Simulation summary

SnSi7 (P3m1), -0.8% uniaxial strain along [1-100] by CHGNet 0.3.0 (machine-learned potential) -> E_strained − E_unstrained 0.153 meV per atom, uniaxial stress σ (positive in tension) -0.295 GPa
orthorhombic CdPbGeO4 (Pmc21), (100) biaxial strain, ε = +0.8% by HSE06 hybrid DFT -> E_strained − E_unstrained 0.777 meV per atom, average in-plane stress (tensile positive) 1.110 GPa
Mg4ZnO5 (R-3m), +0.8% biaxial strain in the (0001) plane by PET-OMAD-S (machine-learned potential) -> E_strained − E_unstrained 1.466 meV per atom, average in-plane stress (tensile positive) 3.046 GPa
wurtzite BeO (P63mc), +2% biaxial strain in the (10-10) plane, other dimensions held by r2SCAN meta-GGA -> E_strained − E_unstrained 9.334 meV per atom, average in-plane stress (tensile positive) 10.47 GPa
rock-salt barium oxide (Fm-3m), +4.5% [001]/[110] shear strain by PET-OMat-S (machine-learned potential) -> E_strained − E_unstrained 5.071 meV per atom, shear stress τ 1.642 GPa
Hf2ZrTiO8 (Cmm2), -2.4% biaxial strain in the (001) plane by CHGNet 0.3.0 (machine-learned potential) -> E_strained − E_unstrained 14.87 meV per atom, average in-plane stress (tensile positive) -8.084 GPa
stannite Cu2HgSiTe4 (I-42m), +1% biaxial strain in the (110) plane by r2SCAN meta-GGA -> E_strained − E_unstrained 1.702 meV per atom, average in-plane stress (tensile positive) 0.971 GPa
orthorhombic MgZn3S3Se (Amm2), (001) biaxial strain, ε = -1% by r2SCAN meta-GGA -> E_strained − E_unstrained 1.065 meV per atom, average in-plane stress (tensile positive) -0.818 GPa
L12 trinickel silicide, uniaxially strained by -1% along [110] by PET-OMAD-S (machine-learned potential) -> E_strained − E_unstrained 1.016 meV per atom, uniaxial stress σ (positive in tension) -3.181 GPa
trigonal TiP2O6F2 (P-3m1), (0001) biaxial strain, ε∥ = +1.5%, ε⊥ = 0 by SevenNet-l3i5+D3(BJ) (machine-learned potential) -> E_strained − E_unstrained 4.419 meV per atom, average in-plane stress (tensile positive) 3.521 GPa
ScInN2 (Pmmn), -3% uniaxial strain along [001] by DFT (PBEsol) -> E_strained − E_unstrained 10.74 meV per atom, uniaxial stress σ (positive in tension) -9.686 GPa
orthorhombic InGa3PSb2As (Pmm2), uniaxially strained by -2% along [001] by DFT-LDA -> E_strained − E_unstrained 2.059 meV per atom, uniaxial stress σ (positive in tension) -1.236 GPa
coesite (silica), (100) biaxial strain, ε∥ = +2.4%, ε⊥ = 0 by r2SCAN meta-GGA -> E_strained − E_unstrained 10.21 meV per atom, average in-plane stress (tensile positive) 5.892 GPa
monoclinic CaO2 (calcium peroxide) (C2/c), (001) biaxial strain, ε = -3% by r2SCAN meta-GGA -> E_strained − E_unstrained 15.91 meV per atom, average in-plane stress (tensile positive) -6.718 GPa
monoclinic SrW2O6 (C2/m), (001) biaxial strain, ε∥ = -1.5%, ε⊥ = 0 by HSE06 hybrid DFT (remark: doubtful: two programs disagree under PBEsol) -> E_strained − E_unstrained 7.096 meV per atom
BiSBr (P21/m), -0.8% biaxial strain in the (100) plane by r²SCAN+D3(BJ) -> E_strained − E_unstrained 0.443 meV per atom, average in-plane stress (tensile positive) -0.293 GPa